Simulation summary

formula; symmetry; system; functional; remark; result
wurtzite Al0.67Sc0.33N with 2.08% Ca on the cation sublattice and 2.08% O on the anion sublattice; -; stress-free, one quasi-random Al31Sc16CaN47O cell, uniform polarization reversal through the layered hexagonal structure; DFT-LDA; "the same calculation in r2SCAN+rVV10 missed its lab check; real films switch at far lower fields"; "intrinsic coercive field from the path's steepest slope (forward) 8.1 MV/cm; intrinsic coercive field from the path's steepest slope (backward) 8.3 MV/cm"
gas-phase dissociation Ti(CH2SiMe3)Cl3⁻ → Ti(CH2SiMe3)Cl2 + Cl⁻; -; -; ωB97M-V//ωB97X-D3(BJ); not checked against measurements; dissociation energy at 0 K 2.99 eV
IGZO (InGaZnO4); P2/m, no. 10; oxygen divacancy (VO–VO), with its cations ordered, on the O site with 2 Ga + 2 Zn neighbours at a mean 1.99 Å and the O site with 2 Ga + 2 Zn neighbours at a mean 1.99 Å, net spin 1 μB at charge +1 and 0 μB at charge 0, in a metastable form at charge +1; DFT (r2SCAN); one charge is never the lowest (negative U); "mass-weighted displacement ΔQ between the charge states (+1/0) 6.09 amu^½ Å; largest displacement of an atom between the charge states (+1/0) 0.27 Å"
diamond cubic Si; Fd-3m; interstitial Rh, charge 0, spin 1/2, about C2v symmetry, nucleus: Si with 4 Si at 2.35 to 2.36 Å, 4.53 Å from the atom with the most spin, mean of 4 alike; r2SCAN on HSE06 geometries; "sensitive to the k-mesh; the isotropic part lacks core polarization"; "isotropic ²⁹Si hyperfine coupling a -15.3 MHz; axial ²⁹Si hyperfine coupling b (A∥ = a + 2b) -2.27 MHz"
4H-silicon carbide; -; vacant C site neighboring a substitutional B impurity at the Si site (VC–BSi), 4H polytype, charge -1, C1 symmetry; PBEsol at r2SCAN's lattice; -; mean distance from B to 3 C neighbours (for the defect's B) 1.631 Å
pristine TiN(100); -; "surface Ti atom (bonded to 5 N, and to N of the adsorbate; 0.1 Å below the adsorbate-free surface's top heavy atom) beside intact adsorbed trimethyl(pyrrolidino)silane, coverage 0.86 per nm²"; RPBE ΔSCF on r2SCAN+rVV10 geometries; its lab check passed, but had no case like this; core-level Ti 2p3/2 binding-energy shift (relative to the substrate's own line) 0.14 eV
dissociative (e,2e) reaction of gas-phase ReO2F3 leading to neutral ReO2F2 and the F⁺ ion; -; -; ωB97M-V//ωB97X-D3(BJ); not checked against measurements; thermochemical threshold energy at 0 K 21.41 eV
gaseous SnMe; -; -; ωB97M-V//PBE0-D3(BJ); spin-orbit coupling is treated only roughly; ground-state spin multiplicity 2
amorphous SiO2 surface at a coverage of 4.1 OH per nm²; -; reacted Hf(NEt2)4 (turned into C16H41HfN4 (with H from the slab, on O)), coverage 0.34 per nm²; r2SCAN on r2SCAN+rVV10 geometries; "one small patch, and a learned potential made the glass; the surface is metastable, as it has a lower form; other products may be lower"; shift of the vacuum level by the adsorbate (relative to the adsorbate-free surface) -0.52 eV
substitutional Mg_Hf in a Mo(110)/m-HfO2(010)/Mo(110) stack with 5.6 excess O atoms per nm²; -; 3.2 Å from the electrode's outer plane at interface 1, in the monoclinic HfO2, at a site bonded to 7 O, 9.4×10¹³ per cm²; DFT (r2SCAN); one site in one model; "number of Bader electrons that the electrode gains from the defect -0.70; length of the Mg atom's shortest bond, to O 2.02 Å; Bader charge of the Mg atom 1.77 e"
P + In system (two neutral atoms in free space); -; lowest electronic state found, positive if the In end is positive; scalar-relativistic r2SCAN; -; "dipole moment (0.25 Å apart) -1.75 D; dipole moment (0.3 Å apart) -1.13 D; dipole moment (0.35 Å apart) -1.67 D; dipole moment (0.4 Å apart) -1.64 D; dipole moment (0.45 Å apart) -0.39 D; dipole moment (0.5 Å apart) 0.67 D"
wurtzite AlN; P63mc; interstitial N, charge +2, spin 1/2, about C1 symmetry; hybrid DFT (HSE06); -; "net spin on all the Al atoms 0.07 electrons; net spin on all the N atoms 0.93 electrons"
Cu on the Ni site at the (110) twin boundary in MnP-type NiSi; -; 1.47 solute atoms per nm²; PBEsol + Landauer transport; "the same calculation in r2SCAN missed its lab check on pure metals' clean boundaries; may not be converged"; "specific resistance added to the clean boundary's -0.040 fΩ m²; specific resistance 1.11 fΩ m²; mean electron reflection probability 40.6 %; Landauer conductance per area 0.3667 ×10¹⁵ S/m²"
Ni + Y system (two neutral atoms in free space); -; lowest electronic state found, the interaction energy over the bare nuclei's repulsion; scalar-relativistic r2SCAN; not checked against measurements; "screening function (0.25 Å apart) 0.176; screening function (0.3 Å apart) 0.137; screening function (0.35 Å apart) 0.107; screening function (0.4 Å apart) 0.0849; screening function (0.45 Å apart) 0.0683; screening function (0.5 Å apart) 0.0553"
the product complex of the gas-phase ligand exchange AlH(CH3)2 + AlI3 → AlH(CH3)I + Al(CH3)I2; -; singlet; ωB97X-D3(BJ); -; "Al-C distance (bond that the reaction breaks) 4.15 Å; Al-C Mayer bond order (bond that the reaction breaks) 0.00; Al-I distance (bond that the reaction breaks) 4.40 Å; Al-I Mayer bond order (bond that the reaction breaks) 0.00; Al-I distance (bond that the reaction forms) 2.46 Å; Al-I Mayer bond order (bond that the reaction forms) 1.17"
gas-phase reaction SiHCl3 + (CH3)2NNH2 → SiCl3NHN(CH3)2 + H2; -; -; ωB97X-D3(BJ); -; "activation entropy at 298 K and 1 bar (from separated reactants, singlet path) -178.0 J/(mol K); zero-point contribution to the activation enthalpy (from separated reactants, singlet path) -7.3 kJ/mol"
gas-phase reaction SnH2Cl2 → SnHCl2 + H; -; -; CCSD(T)//PBE0-D3(BJ); -; bond dissociation enthalpy at 298 K 305.1 kJ/mol
In-Ga-Zn oxide (amorphous, 10:1:1 metal atomic ratio); -; "O atom (bonded to 2 In and 1 Ga; 2.13 Å from the defect) at interstitial H (charge +1; as a hydroxyl; nearest metals In at 2.5 Å, In at 2.6 Å, Zn at 2.8 Å, In at 3.1 Å and Ga at 3.3 Å)"; LAK on r2SCAN geometries; "such values missed their lab check; a learned potential made the glass"; quadrupole coupling C_Q of ¹⁷O 3.08 MHz
yttrium aluminum nitride (YAl3N4); Cm, no. 8; substitutional Ni impurity at the Y site (NiY), an ordered alloy; hybrid DFT (HSE06); "less sure for a partly filled d or f shell; the host's gap may be too narrow; this method missed its lab check"; "transition level above valence band (+1/0) 0.54 eV; transition level below conduction band (+1/0) 3.20 eV; transition level above valence band (0/-1) 1.83 eV; transition level below conduction band (0/-1) 1.91 eV"
gaseous SiMe3(NH2)⁺; -; doublet, cation of: aminotrimethylsilane; ωB97X-D3(BJ); -; "shortest Si-C distance (center to ligand) 1.844 Å; longest Si-C distance (center to ligand) 1.876 Å; Si-N distance 1.836 Å; smallest C-Si-C angle 114 degrees; largest C-Si-C angle 117 degrees; smallest C-Si-N angle 97 degrees"
polar orthorhombic (Pca21) Hf0.5Zr0.5O2 with Ga on 18.8% of the cation sites and compensating vacancies on 4.69% of the O sites; -; stress-free, one quasi-random Hf13Zr13Ga6O61 cell, uniform polarization reversal with oxygen crossing the cation planes, through Pbcm; DFT (r2SCAN); "the same calculation in r2SCAN+rVV10 missed its lab check; real films switch at far lower fields"; "intrinsic coercive field from the path's steepest slope (forward) 18.1 MV/cm; intrinsic coercive field from the path's steepest slope (backward) 18.9 MV/cm"
(0001)-oriented Ru with a (2×2) superstructure of hcp-bound O (one O per four surface Ru atoms); -; reaction SiMe3(NMe2) → SiMe3* + NMe2* (SiMe3(NMe2) = (dimethylamino)trimethylsilane), 1.01 nm² cell; r2SCAN+rVV10; not checked against measurements; reaction energy (from the separated reactants to the adsorbed products, with the surface annealed) -2.13 eV
ionization equilibrium [WO2(C2O4)(OH)(H2O)]⁻ ⇌ H⁺ + [WO2(C2O4)(OH)2]²⁻ in water; -; ligand, in any protonation state: oxalate; LC-ωPBE-D3(BJ)/SMD//B3LYP-D4 with no outer waters and a literature proton hydration energy; "the same calculation in ωB97M-V/SMD missed its lab check; the method's mean absolute error on like measurements is 4.1 log units"; pKa at 25 °C 5.4
amorphous In-Ga-Zn oxide (In:Ga:Zn = 2:1:1); -; "Zn atom (bonded to 4 O; 3.26 Å from the defect) at an O vacancy (charge 0; the missing O was bonded to 1 In and 2 Ga; nearest metals In at 1.5 Å, Ga at 1.7 Å, Ga at 2.8 Å, Zn at 3.2 Å and Zn at 3.3 Å)"; HSE06 on r2SCAN geometries; "such values missed their lab check; a learned potential made the glass"; quadrupole coupling C_Q of ⁶⁷Zn -32.5 MHz
Σ77 (645)[11-2] symmetric tilt grain boundary in CsCl-type RuAl; -; -; RPBE; not checked against measurements; grain boundary energy 1.354 J/m²
near-interface O vacancy in Al2O3/Al0.25Ga0.75N(0001); -; 0.8 Å into the amorphous Al2O3 from interface 1, the Ga face, (0001), of Al0.25Ga0.75N against Al2O3; DFT (r2SCAN); "one site in one model; a nearby site is lower; a lower state of another sort isn't counted; a lower structure may be missing; the same calculation in HSE06 missed its lab check"; transition level above valence band of Al0.25Ga0.75N (+2/0) 1.75 eV
the gas-phase dissociative ionization e⁻ + RuFCl3 → RuFCl2⁺ + Cl + 2 e⁻; -; -; CCSD(T)//ωB97X-D3(BJ); "not checked against measurements; some of this molecule's thresholds have a large triples correction; a ground state's spin is unsure"; thermochemical threshold energy at 0 K 12.11 eV
a free-standing (-101) film of 8 cation layers cut from monoclinic (P21/c) Hf0.5Zr0.5O2; -; Hf and Zr in alternate planes, with 3 × (O added as a peroxide) on each face per 35 Å² cell; r2SCAN+rVV10; "not checked against measurements; the k-mesh can miss a band edge"; "ionisation energy (mean of both faces) 7.48 eV; electron affinity (mean of both faces) 4.17 eV; calculated band gap (counting any surface states) 3.30 eV"
SiGe (F-43m) with Bi on 3.12% of the Si sites (7.3×10²⁰ cm⁻³); -; ordered alloy, periodic array of neutral dopants, at the undoped r2SCAN lattice, no spin-orbit coupling; DFT (r2SCAN); not checked against measurements; "spectral weight kept by the unfolded band (at the Fermi surface) 65 %; share of the band on Bi (at the Fermi surface) 8.1 %; share of the band on the replaced atom before doping (at the Fermi surface) 1.5 %"
In-Ga-Zn oxide (amorphous, 2:3:1 metal atomic ratio); -; "O atom (bonded to 2 Ga and 1 Zn; to 1 In and 2 Ga without the defect; 3.13 Å from the defect) at an O vacancy holding one H (charge -1; as H on metal; the missing O was bonded to 2 In and 1 Ga; nearest metals Ga at 1.8 Å, In at 2.2 Å, In at 2.2 Å, Ga at 3.4 Å and In at 3.5 Å)"; DFT (r2SCAN); "not checked against measurements; a learned potential made the glass; it may ionize in a larger cell; metals trap two of the electrons, and in HSE06 such forms are almost never as stable as charge +1; includes a lasting rearrangement of the glass; without the cell's charged background, about 0.2 eV higher per unit of positive charge; with the core hole its sign may differ"; "initial-state O 1s binding-energy shift (relative to its element's mean in the defect-free film) -0.55 eV; initial-state O 1s binding-energy shift (relative to the same atom without the defect) -0.29 eV"
porous carbon-doped oxide (SiCOH) with a methyl-to-silicon ratio of 2:3 (Si27C18O45H54 supercell); -; one CO molecule; PBE0-D3(BJ) on r2SCAN+rVV10 geometries; "not checked against measurements; the glass is a bond-switching model"; solution energy at the lowest site (from the free gas, negative if bound, median over 5 cells) -0.25 eV
TiBr4* + Al* → TiBr3* + AlBr* on Al-terminated Al3Ti(110); -; -; r2SCAN+rVV10//rev-vdW-DF2; "this method puts whole depositions too far uphill; may include the slab's own magnetism; the program warned about an electronic state"; reaction energy (each species adsorbed separately) -0.15 eV